| formula | symmetry | theory | remark | result | experiment |
|---|---|---|---|---|---|
| In4AgAu7Bi2Sb2 | #8 | PET-OMAD-S (machine-learned potential) | - | shear modulus (VRH average) 12.34 GPa; isotropic Young's modulus in the Voigt–Reuss–Hill (VRH) scheme 35.30 GPa; highest Γ-point phonon frequency of the simulation cell 145.5 cm⁻¹; ν (Hill average) 0.430; longitudinal sound speed in the polycrystalline material 2.841 km/s; polycrystalline transverse sound velocity 0.994 km/s | - |
| Ca4Mg | #114 | MEAM (force field) | - | shear modulus (VRH average) 6.61 GPa; isotropic Young's modulus in the Voigt–Reuss–Hill (VRH) scheme 17.77 GPa; single-crystal elastic constant C11 25.20 GPa; single-crystal elastic constant C12 21.53 GPa; single-crystal elastic constant C13 10.26 GPa; single-crystal elastic constant C33 36.75 GPa | - |
| OsTlO3 | #148 | SevenNet-l3i5 (machine-learned potential) | - | shear modulus (VRH average) 12.87 GPa; isotropic Young's modulus in the Voigt–Reuss–Hill (VRH) scheme 33.99 GPa; single-crystal elastic constant C11 108.9 GPa; single-crystal elastic constant C12 70.09 GPa; single-crystal elastic constant C13 13.32 GPa; single-crystal elastic constant C33 15.93 GPa | - |
| lutetium pyrogermanate | #12 | r2SCAN | - | shear modulus (VRH average) 52.95 GPa; isotropic Young's modulus in the Voigt–Reuss–Hill (VRH) scheme 140.8 GPa; ν (Hill average) 0.330; longitudinal sound speed in the polycrystalline material 5.571 km/s; polycrystalline transverse sound velocity 2.809 km/s; Debye temperature derived from elastic moduli 392.3 K | - |
| AgAlSiTeSe3 | #1 | HSE06 | - | shear modulus (VRH average) 18.80 GPa; isotropic Young's modulus in the Voigt–Reuss–Hill (VRH) scheme 47.38 GPa; ΔH_mix relative to AgAlSiTe4 (I-4) and AgAlSiSe4 (I-4) 9.281 meV per atom; ν (Hill average) 0.260; longitudinal sound speed in the polycrystalline material 3.504 km/s; polycrystalline transverse sound velocity 1.995 km/s | - |
| SrLaIn | #194 | PBEsol | - | shear modulus (VRH average) 24.59 GPa; isotropic Young's modulus in the Voigt–Reuss–Hill (VRH) scheme 60.22 GPa; single-crystal elastic constant C11 75.06 GPa; single-crystal elastic constant C12 30.42 GPa; single-crystal elastic constant C13 12.96 GPa; single-crystal elastic constant C33 68.31 GPa | - |
| RbK5P2 | P3m1 | PBEsol | - | shear modulus (VRH average) 6.67 GPa; isotropic Young's modulus in the Voigt–Reuss–Hill (VRH) scheme 17.43 GPa; single-crystal elastic constant C11 25.30 GPa; single-crystal elastic constant C12 14.33 GPa; single-crystal elastic constant C13 5.72 GPa | - |
| Pd2Co2Ni2SiGe2 | #6 | SevenNet-0 (machine-learned potential) | - | shear modulus (VRH average) 38.97 GPa; isotropic Young's modulus in the Voigt–Reuss–Hill (VRH) scheme 108.8 GPa; highest Γ-point phonon frequency of the simulation cell 358.8 cm⁻¹; ΔH_mix relative to Pd2Co2Ni2Ge3 (Amm2) and Pd2Co2Ni2Si3 (Amm2) 2.861 meV per atom; ν (Hill average) 0.396; longitudinal sound speed in the polycrystalline material 5.045 km/s | - |
| yttrium niobate | #13 | MACE-MPA-0 (machine-learned potential) | - | shear modulus (VRH average) 59.61 GPa; isotropic Young's modulus in the Voigt–Reuss–Hill (VRH) scheme 156.9 GPa; ν (Hill average) 0.316; longitudinal sound speed in the polycrystalline material 6.445 km/s; polycrystalline transverse sound velocity 3.340 km/s; Debye temperature derived from elastic moduli 476.7 K | - |
| CuAsSe2 | #62 | rVV10 | - | shear modulus (VRH average) 16.35 GPa; isotropic Young's modulus in the Voigt–Reuss–Hill (VRH) scheme 43.11 GPa; ν (Hill average) 0.319 | - |
| AuHgS | #12 | PET-OMAD-S+D3(BJ) (machine-learned potential) | doubtful: it relaxed to a cell whose proportions differ from the given one's by over 8% | shear modulus (VRH average) 6.41 GPa; isotropic Young's modulus in the Voigt–Reuss–Hill (VRH) scheme 18.25 GPa; ν (Hill average) 0.424; longitudinal sound speed in the polycrystalline material 2.103 km/s; polycrystalline transverse sound velocity 0.764 km/s; Debye temperature derived from elastic moduli 92.65 K | - |
| PdSeI2 | #2 | PBEsol | - | shear modulus (VRH average) 9.50 GPa; isotropic Young's modulus in the Voigt–Reuss–Hill (VRH) scheme 24.69 GPa; ν (Hill average) 0.299; longitudinal sound speed in the polycrystalline material 2.262 km/s; polycrystalline transverse sound velocity 1.212 km/s; Debye temperature derived from elastic moduli 132.4 K | - |
| ordered Hf0.25Zr0.75SeH2 | #160 | PET-OMAD-S (machine-learned potential) | - | shear modulus (VRH average) 91.67 GPa; isotropic Young's modulus in the Voigt–Reuss–Hill (VRH) scheme 222.6 GPa; single-crystal elastic constant C11 268.6 GPa; single-crystal elastic constant C12 67.25 GPa; single-crystal elastic constant C13 55.98 GPa; single-crystal elastic constant C33 272.7 GPa | - |
| Cr3MnO8 | #8 | PBEsol | - | shear modulus (VRH average) 72.91 GPa; isotropic Young's modulus in the Voigt–Reuss–Hill (VRH) scheme 193.8 GPa; maximum spin magnetic moment on a single atom 2.606 μB; ν (Hill average) 0.329; longitudinal sound speed in the polycrystalline material 8.082 km/s; polycrystalline transverse sound velocity 4.080 km/s | - |
| BaSrCrNbO6 | #216 | MACE-MPA-0 (machine-learned potential) | not the ground state | shear modulus (VRH average) 88.11 GPa; isotropic Young's modulus in the Voigt–Reuss–Hill (VRH) scheme 222.9 GPa; highest Γ-point phonon frequency of the simulation cell 780.5 cm⁻¹; ν (Hill average) 0.265; longitudinal sound speed in the polycrystalline material 6.884 km/s; polycrystalline transverse sound velocity 3.892 km/s | - |
| rock salt strontium sulfide | - | r2SCAN | - | shear modulus (VRH average) 35.13 GPa; isotropic Young's modulus in the Voigt–Reuss–Hill (VRH) scheme 86.15 GPa; single-crystal elastic constant C11 119.2 GPa; single-crystal elastic constant C12 19.02 GPa; single-crystal elastic constant C44 27.62 GPa; highest Γ-point phonon frequency of the simulation cell 221.4 cm⁻¹ | - |
| GdCuO3 | #62 | MACE-MPA-0 (machine-learned potential) | - | shear modulus (VRH average) 49.39 GPa; isotropic Young's modulus in the Voigt–Reuss–Hill (VRH) scheme 128.1 GPa; ν (Hill average) 0.296; longitudinal sound speed in the polycrystalline material 4.828 km/s; polycrystalline transverse sound velocity 2.597 km/s; Debye temperature derived from elastic moduli 375.1 K | - |
| Li3TeF | #221 | WC | - | shear modulus (VRH average) 35.13 GPa; isotropic Young's modulus in the Voigt–Reuss–Hill (VRH) scheme 83.68 GPa; single-crystal elastic constant C11 85.90 GPa; single-crystal elastic constant C12 24.78 GPa; single-crystal elastic constant C44 38.55 GPa; ν (Hill average) 0.191 | - |
| palladium selenite | #11 | rev-vdW-DF2 | - | shear modulus (VRH average) 14.52 GPa; isotropic Young's modulus in the Voigt–Reuss–Hill (VRH) scheme 37.32 GPa; ν (Hill average) 0.285 | - |
| TiCu2Al | #194 | EAM (force field) | - | shear modulus (VRH average) 18.91 GPa; isotropic Young's modulus in the Voigt–Reuss–Hill (VRH) scheme 52.48 GPa; single-crystal elastic constant C11 109.3 GPa; single-crystal elastic constant C12 85.78 GPa; single-crystal elastic constant C13 45.80 GPa; single-crystal elastic constant C33 129.0 GPa | - |
| ordered Al0.5Ga0.5Ge2Sb | #82 | r2SCAN | - | shear modulus (VRH average) 38.91 GPa; isotropic Young's modulus in the Voigt–Reuss–Hill (VRH) scheme 95.50 GPa; ΔH_mix relative to GaGe2Sb (I-42d) and AlGe2Sb (I-42d) 1.049 meV per atom; ν (Hill average) 0.227; H_V (empirical estimate) 5.876 GPa; longitudinal sound speed in the polycrystalline material 4.699 km/s | - |
| ScTi4In5 | #123 | PBEsol | - | shear modulus (VRH average) 58.64 GPa; isotropic Young's modulus in the Voigt–Reuss–Hill (VRH) scheme 147.6 GPa; single-crystal elastic constant C11 175.4 GPa; single-crystal elastic constant C12 54.90 GPa; single-crystal elastic constant C13 76.25 GPa; single-crystal elastic constant C33 149.1 GPa | - |
| wurtzite ZnO | P63mc | r2SCAN | - | shear modulus (VRH average) 42.00 GPa; isotropic Young's modulus in the Voigt–Reuss–Hill (VRH) scheme 115.2 GPa; single-crystal elastic constant C11 209.9 GPa; single-crystal elastic constant C12 128.8 GPa; single-crystal elastic constant C13 113.2 GPa; single-crystal elastic constant C33 221.1 GPa | shear modulus 45.6 GPa (polycrystal, 298 K), Young's modulus 120 GPa (303 K), C11 207 GPa (300 K), C12 121.1 GPa (zincite, single crystal, 298 K), C13 105.1 GPa (single crystal), C33 221 GPa (hexagonal, single crystal, 293 K, ultrasonic) |
| HfSi4Ge2C7 | #8 | PET-OMAD-S (machine-learned potential) | - | shear modulus (VRH average) 114.2 GPa; isotropic Young's modulus in the Voigt–Reuss–Hill (VRH) scheme 284.9 GPa; highest Γ-point phonon frequency of the simulation cell 849.2 cm⁻¹; ΔH_mix relative to HfSi6C7 (Imm2) and HfGe6C7 (Imm2) 10.48 meV per atom; ν (Hill average) 0.247; longitudinal sound speed in the polycrystalline material 7.962 km/s | - |
| ordered In0.6Al0.2Ga0.2P | #20 | SevenNet-0 (machine-learned potential) | - | shear modulus (VRH average) 28.73 GPa; isotropic Young's modulus in the Voigt–Reuss–Hill (VRH) scheme 74.91 GPa; highest Γ-point phonon frequency of the simulation cell 366.4 cm⁻¹; ΔH_mix relative to In3Ga2P5 (I-4m2) and In3Al2P5 (I-4m2) -1.390 meV per atom; ν (Hill average) 0.304; H_V (empirical estimate) 4.338 GPa | - |
| UNi4Pt | R3m | MACE-MPA-0 (machine-learned potential) | - | shear modulus (VRH average) 67.94 GPa; isotropic Young's modulus in the Voigt–Reuss–Hill (VRH) scheme 180.4 GPa; highest Γ-point phonon frequency of the simulation cell 315.1 cm⁻¹; ΔH_mix relative to UPt5 (F-43m) and UNi5 (F-43m) -3.439 meV per atom; ν (Hill average) 0.328; longitudinal sound speed in the polycrystalline material 4.526 km/s | - |
| LaBiO2Se | #11 | SevenNet-l3i5 (machine-learned potential) | - | shear modulus (VRH average) 23.80 GPa; isotropic Young's modulus in the Voigt–Reuss–Hill (VRH) scheme 64.07 GPa; ν (Hill average) 0.346; longitudinal sound speed in the polycrystalline material 3.774 km/s; polycrystalline transverse sound velocity 1.831 km/s; Debye temperature derived from elastic moduli 220.4 K | - |
| RbNbI2Cl4 | #2 | PBEsol | - | shear modulus (VRH average) 3.61 GPa; isotropic Young's modulus in the Voigt–Reuss–Hill (VRH) scheme 9.40 GPa; highest Γ-point phonon frequency of the simulation cell 332.7 cm⁻¹; ν (Hill average) 0.301; longitudinal sound speed in the polycrystalline material 1.871 km/s; polycrystalline transverse sound velocity 0.998 km/s | - |
| Rh2AgAu3Zn6 | #107 | PET-OMAD-S (machine-learned potential) | - | shear modulus (VRH average) 38.61 GPa; isotropic Young's modulus in the Voigt–Reuss–Hill (VRH) scheme 106.0 GPa; highest Γ-point phonon frequency of the simulation cell 236.8 cm⁻¹; ΔH_mix relative to RhAu2Zn3 (P4/mmm) and RhAg2Zn3 (P4/mmm) -6.592 meV per atom; ν (Hill average) 0.373; longitudinal sound speed in the polycrystalline material 3.920 km/s | - |
| LaY3Co2In2 | #8 | PET-OMat-S (machine-learned potential) | - | shear modulus (VRH average) 23.11 GPa; isotropic Young's modulus in the Voigt–Reuss–Hill (VRH) scheme 60.52 GPa; highest Γ-point phonon frequency of the simulation cell 189.7 cm⁻¹; ΔH_mix relative to La2CoIn (Cmcm) and Y2CoIn (Cmcm) 5.828 meV per atom; ν (Hill average) 0.309; longitudinal sound speed in the polycrystalline material 3.647 km/s | - |
| MgAg2SiTe4 | #121 | PET-MAD-S 1.6+D3(BJ) (machine-learned potential) | - | shear modulus (VRH average) 13.77 GPa; isotropic Young's modulus in the Voigt–Reuss–Hill (VRH) scheme 37.61 GPa; single-crystal elastic constant C11 56.45 GPa; single-crystal elastic constant C12 41.33 GPa; single-crystal elastic constant C13 41.16 GPa; single-crystal elastic constant C33 58.20 GPa | - |
| RuZn2Si | P63/mmc | PBEsol | - | shear modulus (VRH average) 53.56 GPa; isotropic Young's modulus in the Voigt–Reuss–Hill (VRH) scheme 143.8 GPa; single-crystal elastic constant C11 248.0 GPa; single-crystal elastic constant C12 175.4 GPa; single-crystal elastic constant C13 84.27 GPa; single-crystal elastic constant C33 212.3 GPa | - |